Calculated properties

Q: What does r2SCAN on HSE06 geometries give for a complex of substitutional Mg on the Al site and an interstitial H atom in θ-alumina (charge +1, spin 1/2, on the Al site with 6 O at a mean 1.93 Å, about C1 symmetry, nucleus: O with 2 Al at 1.83 to 1.98 Å and 1 Mg at 2.11 Å, with the most spin) (remark: HSE06, which gave the structure, may spread the hole too far; in a test radical the isotropic part was over 25% off the all-electron value)?
A: The ¹⁷O isotropic hyperfine coupling constant is -73.9 MHz and the A_dip(¹⁷O) (A∥ = A_iso + 2A_dip) is -91.9 MHz.

Task: estimate the DD-PBE0 on HSE06 geometries result for a complex of substitutional Al on the Zr site and an O vacancy in monoclinic zirconia (charge +2, spin 1/2, on the O site with 3 Zr at a mean 2.09 Å, about C1 symmetry, nucleus: O with 1 Al at 1.86 Å and 1 Zr at 2.15 Å, with the most spin).
Answer: ¹⁷O isotropic hyperfine coupling constant -47.6 MHz, A_dip(¹⁷O) (A∥ = A_iso + 2A_dip) -122 MHz, quadrupolar coupling constant χ of oxygen-17 -12.3 MHz and integrated spin magnetization in the atom's Voronoi volume 0.797 electrons

Q: What does HSE06 hybrid DFT give for a complex of substitutional Sn on the Hf site and an interstitial Li atom in baddeleyite-type hafnium oxide (charge 0, spin 1/2, about C1 symmetry, nucleus: O with 2 Hf at 2.03 to 2.12 Å, 1 Sn at 2.18 Å and 1 Li at 2.21 Å, 2.18 Å from the atom with the most spin) (remark: this charge is never the stable one)?
A: The ¹⁷O isotropic hyperfine coupling constant is -91.0 MHz, the A_dip(¹⁷O) (A∥ = A_iso + 2A_dip) is -11.6 MHz, the quadrupolar coupling constant χ of oxygen-17 is -2.42 MHz, the η is 0.39, the integrated spin magnetization in the atom's Voronoi volume is 0.079 electrons and the spin-up minus spin-down s occupation in the atom's PAW sphere is 0.010 electrons.

Task: estimate the PBEsol on HSE06 geometries result for a complex of substitutional Y on the Hf site and an interstitial H atom in ordered Hf0.5Zr0.5O2 in Pc, monoclinic (polar orthorhombic phase, Hf and Zr in alternate (001) planes, charge -1, spin 1/2, about C1 symmetry, nucleus: O with 1 Hf at 2.10 Å, 2 Zr at 2.13 to 2.20 Å and 1 Y at 2.38 Å, 2.2 Å from the atom with the most spin) (remark: this charge is never the stable one).
Answer: ¹⁷O isotropic hyperfine coupling constant -5.92 MHz, A_dip(¹⁷O) (A∥ = A_iso + 2A_dip) -5.00 MHz, quadrupolar coupling constant χ of oxygen-17 1.50 MHz and integrated spin magnetization in the atom's Voronoi volume 0.050 electrons